Computed values

compound  symmetry  system  theory  result
AgCuBi  I4mm, no. 107  -  LDA (VWN)  electronic DOS in a window of about ±0.2 eV centered on the Fermi energy 0.285 states/eV per atom; mean carrier speed at the Fermi energy 10.76 10⁵ m/s
Zr2RuSi2  Immm, no. 71  +1% uniaxial strain along [001], other dimensions held  PBEsol  electronic DOS in a window of about ±0.2 eV centered on the Fermi energy 0.569 states/eV per atom; energy relative to the unstrained structure 1.629 meV atom⁻¹; tension-positive uniaxial stress 3.137 GPa
AgCu2GaS4  I-42m, no. 121  -  PBEsol+D3(BJ)  electronic DOS in a window of about ±0.2 eV centered on the Fermi energy 0.634 states/eV per atom
PbGeAs2  I-42d  on the lattice of CdGeAs2  HISS  electronic DOS in a window of about ±0.2 eV centered on the Fermi energy 0.209 states/eV per atom
MoPt  P21/m, no. 11  -  HSE12s+SOC  electronic DOS in a window of about ±0.2 eV centered on the Fermi energy 0.642 states/eV per atom
CaIrGaSi  R3m, no. 160  -  optB88-vdW  electronic DOS in a window of about ±0.2 eV centered on the Fermi energy 0.500 states/eV per atom; mean carrier speed at the Fermi energy 6.153 10⁵ m/s
NiAl  P6/mmm  -  HSE06  electronic DOS in a window of about ±0.2 eV centered on the Fermi energy 0.275 states/eV per atom
Pb2ZnSnSe4  P2/m, no. 10  -  r2SCAN  electronic DOS in a window of about ±0.2 eV centered on the Fermi energy 0.051 states/eV per atom
Sn3C  R-3m  -  BEEF-vdW  electronic DOS in a window of about ±0.2 eV centered on the Fermi energy 0.417 states/eV per atom
HfTaNi6  P-6m2, no. 187  -  LDA  electronic DOS in a window of about ±0.2 eV centered on the Fermi energy 0.471 states/eV per atom
Sb2Al3As5  I-4m2, no. 119  at 3 GPa  LDA  electronic DOS in a window of about ±0.2 eV centered on the Fermi energy 0.161 states/eV per atom
Ni5SiAs  P4/mmm, no. 123  +1% uniaxial strain along [001], other dimensions held  PBEsol  electronic DOS in a window of about ±0.2 eV centered on the Fermi energy 0.549 states/eV per atom; energy relative to the unstrained structure 0.850 meV atom⁻¹; tension-positive uniaxial stress 2.390 GPa